Computed values

a single Zr adatom at a close-packed step of Pt(100); transition-state theory on r²SCAN+rVV10 (remark: this method missed its lab check on barriers; the adatom is metastable, as it's lower once it enters or rearranges the surface); per-path rate constant for hopping along the foot of the step at 25 °C: 0.041 s⁻¹; per-path rate constant for hopping along the foot of the step at 100 °C: 27 s⁻¹; per-path rate constant for hopping along the foot of the step at 250 °C: 43000 s⁻¹; per-path rate constant for hopping along the foot of the step at 400 °C: 2.6e+06 s⁻¹
one adsorbed Au atom at a close-packed step edge of Au(100); transition-state theory on r²SCAN+rVV10 (remark: this method missed its lab check on barriers); per-path rate constant for hopping along the foot of the step at 25 °C: 87000 s⁻¹; per-path rate constant for hopping along the foot of the step at 100 °C: 2.7e+06 s⁻¹; per-path rate constant for hopping along the foot of the step at 250 °C: 1.4e+08 s⁻¹; per-path rate constant for hopping along the foot of the step at 400 °C: 1.3e+09 s⁻¹